Simulation summary

PW6B95-D3(BJ)//ωB97X-D3(BJ) gives the gas-phase reaction RuCp2 + Si(OH)(OSiH3)3 → RuCp(OH) + Si(OSiH3)3(cyclo[CHCHCHCHCH]) (second reactant: a molecular model of a lone silanol; surface modeled: silica) (remark: not checked against measurements; another of the model's groups binds in the highest saddle, which may lie too low) a transition-state enthalpy at 298 K (relative to the separated reactants, singlet path, step 2 of 2) of 268.9 kJ/mol.
transition-state theory with Eckart tunneling on r²SCAN-D4//ωB97X-D3(BJ) gives Nb(CH3)3Cl2 + HI → Nb(CH3)2Cl2I + CH4 (gas-phase protonolysis) (remark: the same calculation in ωB97M-V missed its lab check on rates) a log10 of the rate constant in cm³ molecule⁻¹ s⁻¹ (100 °C, high-pressure limit) of -17.5, a log10 of the rate constant in cm³ molecule⁻¹ s⁻¹ (200 °C, high-pressure limit) of -16.7, a log10 of the rate constant in cm³ molecule⁻¹ s⁻¹ (300 °C, high-pressure limit) of -16.1 and a log10 of the rate constant in cm³ molecule⁻¹ s⁻¹ (400 °C, high-pressure limit) of -15.7.
harmonic transition-state theory on rev-vdW-DF2 predicts that the reaction [CH3][N]1[Si]2[N]([CH3])[C]12[CH3]* → cyclo[C(CH3)N(CH3)SiN(CH3)]* on Ni(111) (remark: this method missed its lab check on barriers; an earlier saddle may be higher; further bonds break past the saddle) has a log10 of the forward rate constant in s⁻¹ (200 °C) of 1.2, a log10 of the forward rate constant in s⁻¹ (300 °C) of 2.7, a log10 of the forward rate constant in s⁻¹ (400 °C) of 3.7 and a log10 of the backward rate constant in s⁻¹ (300 °C) of 9.7.
BEEF-vdW + harmonic transition-state theory on rescaled rev-vdW-DF2 geometries and vibrations predicts that inward diffusion of H at the Al/Ru-terminated RuAl(110) surface (the most weakly bound atom of an adsorbed layer of 10.5 H atoms/nm² (8 per cell), with the others left on the surface, from its most stable site on the surface to that up to 2.15 Å deep, no tunneling) (remark: not checked against measurements) has a log10 of the rate constant in s⁻¹ (200 °C) of 1.8, a log10 of the rate constant in s⁻¹ (300 °C) of 3.8 and a log10 of the rate constant in s⁻¹ (400 °C) of 5.2.